First-principles data

At the DFT-r2SCAN level, Sn4SSe2Te (P4mm) shows a ΔH_f of -0.34 eV atom⁻¹.
According to DFT-PBEsol, Ca2Pd2In (Immm) has a ΔH_f of -0.70 eV atom⁻¹.
According to DFT-r2SCAN, Rb2Li2PbO4 (C2/m) has a ΔH_f of -1.58 eV atom⁻¹.
At the r²SCAN+rVV10 level, HfRuNiSi2 (I-4m2) shows a ΔH_f of -0.76 eV atom⁻¹.
At the DFT-r2SCAN level, Lu2OSeF2 (R-3m) shows a ΔH_f of -3.60 eV atom⁻¹.
At the MACE-MPA-0 (machine-learned potential) level, Ga3AlP3N (Pmm2) shows a ΔH_f of -0.47 eV atom⁻¹.
At the DFT-HSE06 level, YPdGa2 (R-3m) (remark: doubtful: it includes the strain energy of another functional's geometry) shows a ΔH_f of -0.83 eV atom⁻¹.
According to DFT-r2SCAN, CsKSe (P4_2/mmc) has a ΔH_f of -1.25 eV atom⁻¹.
According to DFT-r2SCAN, MoNiCu (P-6m2) has a ΔH_f of 0.06 eV atom⁻¹.
According to SCAN, MgTiNi2 (Fm-3m) has a ΔH_f of -0.35 eV atom⁻¹.
According to PET-OMat-S (machine-learned potential), Cs2LaBiSe4 (P2/m) has a ΔH_f of -1.29 eV atom⁻¹.
According to vdW-DF-C09, Ag2LiInBr2Cl4 (P1) has a ΔH_f of -1.25 eV atom⁻¹.